{"formula": "tetragonal Co1 Hf1 Si2 Zr1", "sg": "I4̄m2", "xc": "DFT-LDA", "net magnetization [μB/atom]": 0.16}